DFT results

HSE06 run on Bi2Se2S (Pnma, #62) finished: theoretical least direct gap = 1.72 eV
HSE06 run on KCrSe (Cmcm, #63) finished: theoretical least direct gap = 2.47 eV
HSE06 run on beta-boron oxide finished: theoretical least direct gap = 10.98 eV
HSE06 run on defect chalcopyrite cadmium gallium selenide finished: theoretical least direct gap = 2.40 eV [measured: smallest direct gap 2.32 eV (thiogallate, 300 K, allowed transition, optical)]
HSE06 run on LuHBr2 (P63/mmc, #194) finished: theoretical least direct gap = 4.71 eV
HSE06 run on NaTl3Se4 (I422, #97) finished: theoretical least direct gap = 1.68 eV
HSE06 run on potassium permanganate (R-3m, #166) finished: theoretical least direct gap = 3.42 eV
HSE06 run on AlThF7 (P21, #4) finished: theoretical least direct gap = 9.38 eV
HSE06 run on LiLu2NbO6 (R3, #146) finished: theoretical least direct gap = 5.69 eV
r2SCAN+rVV10 run on Th3O5S (P-3m1) finished: theoretical least direct gap = 3.23 eV
r2SCAN+U run on Sr4NiTaO8 (Cmcm, #63) finished: theoretical least direct gap = 0.76 eV
HSE06 run on TlMn3AlO8 (R3m, #160) finished: theoretical least direct gap = 3.22 eV